hydrogenated amorphous silicon carbide (SiC:H) with 42% H (modelled as Si40C44H60), reaction Si-Si + NH3 → Si-NH2 + H-Si of one molecule with one Si-Si bond, at one 2.21 Å bond picked as typical, with the attacked Si bonded to 1 H, 2 C and 1 Si, and the leaving Si to 3 C and 1 Si at angles of 88°, 100° and 115° to the bond; rev-vdW-DF2 on r2SCAN+rVV10 geometries (remark: barely checked against measurements; the glass is a bond-switching model; other bonds change too; probably about 0.2 eV too low, to judge by coupled cluster on molecules; the attacked bond doesn't fully break); E(TS) − E(free molecule) − E(empty glass): 2.90 eV; transition-state energy above the molecule's lowest state beside the bond: 2.89 eV
gas-phase dissociation ZnMe(OAc)⁺ → Zn(OAc) + CH3⁺; ωB97M-V//ωB97X-D3(BJ) (remark: not checked against measurements); dissociation energy at 0 K: 3.30 eV
(001)-oriented ferroelectric PbTiO3 film (P4mm) sandwiched between short-circuited iridium-terminated IrAl(001) electrodes, tFE = 17 cation layers, TiO2-terminated, IrAl (CsCl type) strained to the FE lattice, sharp interfaces, single domain; TASK on r2SCAN+rVV10 geometries (remark: the same calculation in HSE06 missed its lab check; the electrode is strained by up to 8.3%; carriers spilled into the film in r2SCAN+rVV10, so barriers and fields reflect a pinned band edge, not the interface); EC − EF at the interface that the polarisation points away from: 0.83 eV; Φn (P pointing toward the interface): -0.26 eV; p-type SBH (polarization away from the interface): 1.68 eV; hole Schottky barrier height with polarization pointing toward the interface: 2.78 eV
amorphous In-Ga-Zn-O (In:Ga:Zn = 1:3:2), In atom (with a share of the trapped electrons; neighbours O at 2.23, 2.36 and 2.37 Å; nearest metal Ga at 3.01 Å; 3.85 Å from the defect) at interstitial H (charge -1; as a hydroxyl; nearest metals Ga at 2.4 Å, Ga at 2.5 Å, Ga at 2.5 Å, Ga at 2.7 Å and In at 3.3 Å); DFT (r2SCAN) (remark: a learned potential made the glass; it may ionize in a larger cell; metals trap two of the electrons, and in HSE06 such forms are almost never as stable as charge +1); excess s-electron population in the atomic sphere over that of the same atom in the absence of the defect: 0.36
Si(110) surface with its remaining dangling bonds terminated by H, reaction SiH3Cl(g) → SiH2Cl* + H* (dissociative adsorption) at two top atoms that surface each other across a trough (bare Si and bare Si), cell cross-section 1.25 nm² parallel to the surface; transition-state theory on rev-vdW-DF2//r2SCAN+rVV10 (remark: r2SCAN+rVV10 missed its lab check on barriers); base-10 logarithm of the per-site rate (s⁻¹, per free site) of barrier crossing from the gas at 1 Torr and 400 °C: 3.6; base-10 logarithm of the per-site rate (s⁻¹, per free site) of barrier crossing from the gas at 1 Torr and 600 °C: 3.4; base-10 logarithm of the per-site rate (s⁻¹, per free site) of barrier crossing from the gas at 1 Torr and 800 °C: 3.3; base-10 logarithm of the per-site rate (s⁻¹, per free site) of barrier crossing from the gas at 1 Torr and 1000 °C: 3.3
Mo(110) slab, initially bare, with Cl surface coverage of 7.2 atoms per square nanometre, removal of one surface atom as Mo(g), simulation cell with a 0.84 nm² cross-section parallel to the surface; RPBE//r2SCAN+rVV10 (remark: not checked against measurements; an upper bound); removal energy at the easiest site found, with any ligands taken from the surface: 6.22 eV
H2 adsorption complex on Si0.5Ge0.5(100)-(2x1) at an chlorine coverage of one atom per dimer atom, molecular adsorbate, areal density 0.82 nm⁻²; r2SCAN+rVV10 (remark: one random arrangement of the alloy); net atoms-in-molecules (Bader) charge on the adsorbate: 0.00 e; shift in the local vacuum level above the surface upon adsorption: -0.01 eV
Sb-substituted β-Ga2O3 (C2/m, Sb on Ga sites, Sb/(Sb+Ga) = 4.17 at.%, 1.6×10²¹ cm⁻³), periodic supercell, dopant charge state q = 0, site next to 6 O, undoped r2SCAN cell parameters, site point group m, SOC not included; TASK on r2SCAN geometries (remark: not checked against measurements; another form is close in energy, and other methods may prefer it); theoretical ⟨E⟩ − Ev of the impurity band in the bandgap: 2.67 eV; theoretical lower edge of the in-gap impurity band relative to the VBM: 2.41 eV; theoretical top of the impurity band in the band gap, measured from the valence band maximum: 2.74 eV; proportion of in-gap impurity band states occupied by electrons: 100 %; weight of the in-gap impurity states on the Sb site: 36 %; in-gap IB weight on the NN atoms of Sb: 53 %
a-InGaZnO4 (cooling rate 270 K/ps), O atom (bonded to 1 In and 2 Ga; to 1 In, 2 Ga and 1 Zn without the defect; 3.32 Å from the defect) at an O vacancy holding one H (charge -1; as H on metal; the missing O was bonded to 1 In, 1 Ga and 2 Zn; nearest metals Ga at 1.9 Å, In at 2.2 Å, Zn at 2.2 Å, Zn at 2.7 Å and Zn at 3.6 Å); DFT (r2SCAN) (remark: such values missed their lab check; a learned potential made the glass; it may ionize in a larger cell; metals trap two of the electrons, and in HSE06 such forms are almost never as stable as charge +1); ¹⁷O NMR quadrupolar coupling parameter C_Q: 3.57 MHz; asymmetry parameter of the nuclear quadrupole interaction: 0.23
amorphous HfO2 with 6.7 OH/nm², reaction O-H* + HfCp(NMe2)3 → O-Hf(C5H5)(NMe2)2* + HNMe2 (HfCp(NMe2)3 = (cyclopentadienyl)tris(dimethylamido)hafnium) at a full inhibitor layer of acetic acid (bound by AcOH + OH* → C2H3O2* + H2O; 6.7 per nm²), less one molecule per cell,, cell footprint 1.19 nm²; r2SCAN+rVV10 (remark: not checked against measurements; a surface atom is drawn up, over an unknown barrier; one patch of a glass that a learned potential made; other bonds change too); reaction energy to the adsorbed products, relative to the separated reactants: -0.79 eV
gas-phase reaction InH2(CF3) → InH2 + CF3; CCSD(T)//PBE0-D3(BJ) (remark: not checked against measurements); bond dissociation enthalpy at 298 K: 266.6 kJ mol⁻¹
amorphous SiO2 with 4.1 OH/nm², reaction OH* + tBuCOOH → O2CtBu* + H2O (tBuCOOH = pivalic acid), cell footprint 1.45 nm²; ωB97M-V//r2SCAN+rVV10 (remark: not checked against measurements; one patch of a glass that a learned potential made; the slab has a lower form); reaction energy to the adsorbed products, relative to the separated reactants: -0.51 eV; ΔE_rxn (separated reactants → separated products): -0.20 eV; desorption energy of the gaseous by-product: 0.30 eV
the reaction Ti(NH2)CpCl* → TiCp(NH)Cl* + H* on N/Ti-terminated TiN(100); rev-vdW-DF2 (remark: this method missed its lab check); transition-state energy relative to the adsorbed reactant: 1.02 eV
SiBr2I* on Si-terminated HfSi(210) (cell axes b < c < a); rev-vdW-DF2; d(Br_ads–Hf_surf), shortest: 2.74 Å; d(Si_ads–Hf_surf), shortest: 2.63 Å; d(I_ads–Hf_surf), shortest: 2.99 Å; d_max(Br-Si) within the adsorbate: 2.50 Å; intra-adsorbate Si–I bond length: 2.75 Å
Si at the (221)[1-10] Σ9 STGB of fcc Rh, substitutional at Rh site, 2.31 solute atoms/nm²; PBEsol + Landauer transport (remark: the same calculation in r2SCAN missed its lab check on pure metals' clean boundaries; may not be converged); solute-induced increase in specific grain boundary resistance: 0.072 fΩ m²; RA: 0.479 fΩ m²; average reflection probability R: 51.8 %; G/A (Landauer): 1.082 ×10¹⁵ S/m²
monoclinic ZrO2 [P21/c], C on O's site, charge +3, spin 1/2, on the O site with 3 Zr at a mean 2.09 Å, about C1 symmetry, nucleus: Zr with 7 O at 2.09 to 2.23 Å, 2.92 Å from the atom with the most spin; DD-PBE0 on HSE06 geometries (remark: the isotropic part is numerically unsure by about 3 MHz; the isotropic part lacks core polarization); isotropic component of the ⁹¹Zr hyperfine tensor: -7.78 MHz
Sb-doped Si3Ge (P-4m2, 0.694% of Si sites substituted, 2.5×10²⁰ cm⁻³), ordered alloy, periodic array of neutral dopants, site beside 2 Si and 2 Ge, at the undoped r2SCAN lattice, site symmetry mm2, no spin-orbit coupling; TASK on r2SCAN geometries (remark: not checked against measurements; another form is close in energy, and other methods may prefer it; the sampled k-points may miss some valleys); Fermi level relative to the conduction band minimum: 0.300 eV
Hf0.5Zr0.5O2:Ce (6.25 cat%) in the monoclinic P21/c phase, lattice-matched to the polar phase's (111) plane under +1% biaxial strain, own minimum-energy orientation, cation disorder from a single Hf15Zr15Ce2O64 SQS; HSE06 on r2SCAN+rVV10 geometries (remark: not checked against measurements); highest occupied level relative to that of the polar Pca2_1 film, aligned at the anions: -0.17 eV; ΔE_CBM vs polar Pca21 film (anion alignment): 0.16 eV
bare Cu(111), C atom (bonded to 3 H and N; one of 4 alike) of intact adsorbed SiMe2(NMe2)2, coverage 1.14 per nm²; RPBE ΔSCF on r2SCAN+rVV10 geometries (remark: its lab check passed, but had no case like this; the hole is probably overscreened in this small cell); carbon 1s electron binding energy below the Fermi level after calibration against a single experimental peak: 285.87 eV
O vacancy with 2 N replacing 2 neighboring O near the a-SiO2/a-InGaZnO4 interface (model 2), a-InGaZnO4 side of interface 1, d = 2.3 Å; HISS (remark: one site in one model; the defect moves or rebonds away from this site; an unsure charge correction; a lower structure may be missing; a nearby site is lower; a lower state of another sort isn't counted; includes a wider rearrangement of the stack; its depth differs with its charge; not checked against measurements); E_pass (N2 and O2 molecular references, < 0 if exothermic) at EF = E_midgap of amorphous InGaZnO4: 6.62 eV
2L PtSe2 (antiparallel, AbC CbA), compressive normal stress of 4 GPa across the layers, letters run bottom to top, capital letters denote anions; r2SCAN+rVV10 (remark: not checked against measurements); ΔE (ΔH) relative to AbC AcB stacking: 348.22 meV per unit cell; interlayer distance between facing atomic planes: 3.371 Å
Mg3Ni2Ga [Fd-3m, cubic], DFT-r2SCAN optimised crystal structure; LAK; mean Fermi velocity vF: 5.56 ×10⁵ m/s
clean (110) surface of tungsten, reaction [C2H3O2]* + Ru(tmm)(CO)3 → [C2H3O2]Ru(tmm)(CO)2* + CO (Ru(tmm)(CO)3 = tricarbonyl(trimethylenemethane)ruthenium) at a full inhibitor layer of acetic acid (bound by AcOH → C2H3O2* + ½ H2; 7.4 per nm²), cell footprint 1.48 nm²; rev-vdW-DF2//r2SCAN+rVV10 (remark: not checked against measurements); reaction energy to the adsorbed products, relative to the separated reactants: 0.86 eV; ΔE_rxn (separated reactants → separated products): 0.99 eV
Sr_Hf–V_O pair at the 180° domain wall lying in the (010) plane of the polar o-phase (Pca2₁) of HfO2, unreversed tetragonal mode, in-register polar layers, q = 0, pair at nonpolar parent positions (0, 0, 0) and (0.25, -0.25, 0.25), O site (CN = 3), ADW = 53 Å² per pair; r2SCAN on r2SCAN+rVV10 geometries (remark: not checked against measurements; the defect partly reverses its neighbours; the defect changes its form as the wall passes; a layer can be half reversed, so the wall's places are only nominal); binding energy of the defect to the domain wall, positive for attraction: 0.627 eV
H2O adsorbed on zinc-blende ZnS(110), with one H2S for each top Zn, a third of them split into SH and H, molecular adsorbate, areal density 0.82 nm⁻²; r2SCAN+rVV10 (remark: the surface is metastable, as it has a lower form); net atoms-in-molecules (Bader) charge on the adsorbate: -0.03 e; shift in the local vacuum level above the surface upon adsorption: 0.10 eV
a-GaZnO (Ga:Zn = 1:2), Zn atom (neighbours O at 1.91, 1.96, 1.99 and 2.03 Å; nearest metal Zn at 2.94 Å; 4.34 Å from the defect) at an O vacancy (charge +1; the missing O was bonded to 1 Ga and 3 Zn; nearest metals Ga at 2.0 Å, Zn at 2.2 Å, Zn at 2.3 Å, Zn at 2.7 Å and Zn at 3.3 Å); HSE06 on r2SCAN geometries (remark: not checked against measurements; a learned potential made the glass; the isotropic part lacks core polarization; this form is never the stable one in HSE06); ⁶⁷Zn isotropic hf coupling: 10.0 MHz; ⁶⁷Zn hyperfine coupling Axx (smallest-magnitude principal value): 9.2 MHz; intermediate-magnitude principal value of the ⁶⁷Zn hyperfine tensor: 9.6 MHz; largest-magnitude ⁶⁷Zn A-tensor principal component: 11.1 MHz
a-InZnO (In:Zn = 2:1), O atom (bonded to 4 In; 2.69 Å from the defect) at an O vacancy (charge +2; the missing O was bonded to 3 In; nearest metals In at 2.1 Å, In at 2.6 Å, In at 3.4 Å, In at 3.5 Å and In at 3.5 Å); DFT (r2SCAN) (remark: such values missed their lab check; a learned potential made the glass); ¹⁷O NMR quadrupolar coupling parameter C_Q: -3.88 MHz; asymmetry parameter of the nuclear quadrupole interaction: 0.71
reaction TiF4* + Al* → TiF3* + AlF* on Al-terminated γ-TiAl(110); harmonic transition-state theory on r2SCAN+rVV10//rev-vdW-DF2 (remark: the same calculation in rev-vdW-DF2 missed its lab check on barriers; the energy of spin polarization is rev-vdW-DF2's; the saddle is only one stage's, and another may be higher; DFT didn't follow the whole path; the slab's lower magnetic state isn't used); log10 of the reverse rate constant in s⁻¹ at 300 °C, per site at unit coverages: 8.2
activated complex of the bimolecular gas-phase abstraction in which SiH3N(CH3)2 and CH3 react to form SiH2N(CH3)2 and CH4, reaction path with spin multiplicity 2; ωB97X-D3(BJ); imaginary frequency magnitude: 1042 cm⁻¹; total Hirshfeld charge of the reactant 1 fragment: 0.04 e; excess of spin-up over spin-down electrons on the first reactant's atoms: 0.35
pseudomorphic Ir on bare TiN(111), ending in Ti; DFT-PBEsol (remark: the same calculation in r2SCAN+rVV10 missed its lab check on wetting; the slab's magnetism may be an artefact); layer 1 addition energy per atom, relative to the equilibrium bulk metal (negative: wets): -0.64 eV; differential formation energy per atom of monolayer 2 (reference: unstrained bulk metal): 1.16 eV; differential formation energy per atom of monolayer 3 (reference: unstrained bulk metal): 0.40 eV; areal energy cost of depositing the first monolayer from the bulk metal (negative if favorable): -1.33 J/m2; adsorption energy per atom of the first monolayer, free-atom reference (positive = exothermic): 9.02 eV
a Si dangling bond (backed by three Si) near the interface of HfO2/SiO2 on Si(001) (model 2), 0.6 Å into the Si from interface 1, the upper (001) face of Si against SiO2, total charge 0, reaction: Si• + H2 → Si-H + H; r2SCAN + transition-state theory with a kT/h prefactor (remark: one path at one site in one model; the same calculation in HSE06 missed its lab check); lg(kf/s⁻¹), ZPE-corrected, at 125 °C: -0.4; lg(kf/s⁻¹), ZPE-corrected, at 400 °C: 5.3
aqueous cleavage of the Si-Si bond of Si(OH)-Si at a corner of a ten-atom cage cut from silicon and capped with H, as on a (111) face (a cluster model of silicon) by F⁻, 3 additional explicit H₂O, etchant at 1 mol L⁻¹, associative reaction path; PBE0-D3(BJ)/SMD//B3LYP-D4 (remark: this method missed its lab check; no saddle was found, so a constrained structure stands in for it); free energy of the Si–Si cleavage transition state TS2 at 25 °C relative to the reactants at infinite separation: 66.9 kJ mol⁻¹